formula & symmetry & case & theory & CBM effective mass [m_e] \\
\hline
triclinic Zn$_{4}$S$_{2}$SeTe & P1, No. 1 & P1 ordering, 58% unlike pairs & PBE & 0.12 \\